Calculations on IrNiGeSi in Pm (-2.25% biaxial strain in the (001) plane) with PBEsol yield a longest distance from Ge to its first shell of neighbours of 2.737 Å and a strain normal to the (001) plane of 2.543 %.
Calculations on Y₂GeSiO₇ in #8 (-1.5% uniaxial strain along [001]) with r2SCAN yield a longest distance from Ge to its first shell of neighbours of 1.751 Å and a mean transverse strain of 0.531 %.